crystal & space group & system & functional & remark & result \\
\hline
PtGaGe & F-43m & - & HSE06 & - & electronic DOS in a window of about ±0.4 eV centered on the Fermi energy 0.260 states/eV per atom \\
KNaCd2Sb2 & P-3m1 & Ba dopant on a K site, 1 in every 4 substituted & MACE-MPA-0 (machine-learned potential) & - & substitution energy -1.12 eV \\
ZrV3Mo2N6 & P3m1 & - & r2SCAN & - & formation enthalpy -0.96 eV atom⁻¹ \\
MgYPt2 & P4/mmm & (110) surface plane, film thickness 4.9 Å & HSE12+SOC & doubtful: it includes the strain energy of another functional's geometry & surface energy 1.11 J m-2 \\
Sn2Ge5 & Cm & P dopant on a Ge site (site 3 of 10), 1 in every 30 substituted & r2SCAN & - & a-axis length 7.289 Å; b-axis length 4.200 Å; lattice parameter c 24.20 Å; mean distance between the dopant and its 4 nearest neighbours 2.546 Å; volume change per atom 0.052 % \\
Ti4Fe2As3 & Amm2 & (010) surface plane, film thickness 22.1 Å & r2SCAN & doubtful & net spin moment 0.44 μ_B/atom \\
ZrPd2Sb & P63/mmc & neutral antisite Sb on the Pd sublattice, 32-atom simulation cell, with respect to the elemental phases & HSE06 & doubtful: it includes the strain energy of another functional's geometry & formation energy E_f 2.29 eV \\
MoOCl3 & P21/c & - & LDA & - & highest spin moment of any atom 0.756 Bohr magnetons \\
RbLi2YCl6 & R-3 & (11-20) surface plane, film thickness 9.7 Å & rev-vdW-DF2 & - & E_vac − E_VBM 7.34 eV \\
ScZrGe & P4/nmm & - & GAM & - & cell volume per atom 21.1 Å³ per atom \\
Sc3Rh2Al & P4/mmm & (110) surface plane, film thickness 9.1 Å & PBEsol & - & surface energy 1.62 J m-2 \\
MgHgZn2Te3Se & P1 & - & HSE06 & - & calculated band gap E_g 1.66 eV \\
Sr2NiGe & R3m & - & HSEsol & - & calculated band gap E_g 0.00 eV \\
Co5Pt3Pd2 & P4/mmm & Au dopant on a Co site (next to 4 Co, 4 Pd and 4 Pt), dopant: Au, 20% & PBEsol & - & electronic DOS in a window of about ±0.4 eV centered on the Fermi energy 1.091 states/eV per atom; DOS spin polarization near E_F -60.04 %; total spin moment per cell 9.299 Bohr magnetons; highest spin moment of any atom 1.979 Bohr magnetons \\
La2NiGa10 & I4/mmm & (101) surface plane, film thickness 4.2 Å & r2SCAN & - & WF 4.00 eV \\
ordered Sc0.875Ga0.125N & C2/m & - & HSE06 & - & calculated largest eigenvalue gap in the neighborhood of the Fermi level 1.241 eV; calculated HOMO-LUMO gap 1.241 eV \\